Calculated properties

Compound, Space group, Functional, Formation energy [eV/atom], measured
CsCl-type LuPd, Pm-3m, OFR2, -0.91, -
silicon hexaboride, Pm-3m, PBE0, 0.51, SiB6 (phase not stated): formation enthalpy -117 kJ/mol